Computed values

low-cristobalite SiO2(101) (single-silanol coverage: 4.9 nm⁻²), band of the Si-O stretch of O bonded to Hf and Si (mixed with the Hf-O stretch of O bonded to Hf and Si; one mode per cell) at the reacting site before the step O-HfI3* + H2S → O-HfI2(SH)* + HI (earlier: HfI4 binds at O-H and loses I as HI), 1.6 nm² cell
functional: DFT (PBEsol)
remark: not checked against measurements; rough, from few k-points
infrared intensity (per cell, summed over both in-plane directions): 220 km/mol